crystal  space group  case  theory  remark  largest atomic spin magnetic moment [μ_B]
silver cobalt chloride AgCoCl<sub>3</sub>  Cmc2<sub>1</sub>, No. 36  freestanding sheet, 1-layer  rVV10  not the ground state  2.425